Computed values

K<sub>2</sub>OsCl<sub>4</sub>Br<sub>2</sub> (Imm2), P = 1 GPa by DFT (PBEsol) => longest distance from Os to its first shell of neighbours 2.457 Å, change in volume -5.044 %